DFT results

formula	system	method	Hirshfeld charge on the Nb atom [e]	least positive Hirshfeld charge on one Cl atom [e]	most positive Hirshfeld charge on one Cl atom [e]	Hirshfeld spin population on the Nb atom	Hirshfeld spin population on each Cl atom
gaseous NbCl5(NMe3)⁺	doublet, in loosely held pieces, cation of: pentachloro(trimethylamine)niobium	ωB97X-D3(BJ)	0.75	-0.24	-0.07	0.00	0.00